1. Ru₂Ir (C2/m): r2SCAN imaginary part of the interband dielectric function at 0.5 eV 72, imaginary part of the interband dielectric function at 0.75 eV 51, imaginary part of the interband dielectric function at 1 eV 45, imaginary part of the interband dielectric function at 1.25 eV 36, imaginary part of the interband dielectric function at 1.5 eV 40, imaginary part of the interband dielectric function at 2 eV 45
2. Cs3Pu4Br12 (Immm): HSE06 calculated band gap 0.00 eV